crystal & symmetry & theory & E$_f$ [eV per atom] \\
\hline
tetragonal ScTiNb & P4/nmm & r²SCAN & 0.06 \\
orthorhombic La$_4$Pt$_3$Si & Pmm2 & r²SCAN & -1.14 \\